amorphous oxide of In and Ga in the atomic ratio 2:1, O atom (bonded to 2 In and 2 Ga at 2.00 to 2.17 Å), defect-free, quenched sample 2 by DFT (r2SCAN) (remark: such values missed their lab check; a learned potential made the glass) -> quadrupole coupling C_Q of ¹⁷O 2.56 MHz, field-gradient asymmetry η 0.59